Simulation summary

- c-boron nitride, Vac_N, charge +2, spin 1/2, about Td symmetry, nucleus: B with 4 N at 1.55 to 1.57 Å, 2.57 Å from the atom with the most spin, mean of 12 alike: r2SCAN on HSE06 geometries Voronoi spin population of the atom 0.003 electrons
- zinc-blende SiGe, F_i, an ordered alloy, charge 0, spin 1/2, about Cs symmetry, nucleus: Ge with 1 F at 2.20 Å and 3 Si at 2.36 Å, with the most spin: r2SCAN on HSE06 geometries (remark: this charge is never the stable one) Voronoi spin population of the atom 0.291 electrons